Crystal & Symmetry & Theory & per-atom electron population of the occupied Ti(3d) states & Occupied Ti 3d band centre relative to E_F [eV] & per-atom electron population of the occupied Au(5d) states & Occupied Au 5d band centre relative to E_F [eV] & per-atom electron population of the occupied In(5s) states & Occupied In 5s band centre relative to E_F [eV] \\
\hline
Ti2AuIn & P4/mmm & DFT-r2SCAN & 2.9 & -1.50 & 9.5 & -5.17 & 1.3 & -6.30 \\